Q: What does DFT-PBE give for Mn₃Pt₃Ni₂ (P4mm) (remark: not the ground state)?
A: The density of electronic states g(E) within roughly 0.2 eV on either side of the Fermi level is 0.892 states/eV per atom, the spin polarization around the Fermi energy is 1.25 % and the largest on-site spin moment is 3.645 Bohr magnetons.

Q: What does PBE+D3(BJ) give for ordered Zr₀.₅Ti₀.₅Se₂ (P2/m) (+2.4% (100) biaxial strain, out-of-plane dimension fixed)?
A: The density of electronic states g(E) within roughly 0.2 eV on either side of the Fermi level is 0.178 states/eV per atom, the energy relative to the unstrained structure is 9.921 meV/atom and the average of the two in-plane principal stresses (tension taken as positive) is 2.949 GPa.